Within RPBE, La at the Σ3 (112)[1-10] symmetric tilt grain boundary in bcc Mo (one solute atom per 0.73 nm²) (remark: only its sign in r2SCAN was checked against measurements) is found to have a Rice-Wang change in the work of separation per solute atom (negative if embrittling) (solute at its most stable site on either fracture surface) of -4.10 eV.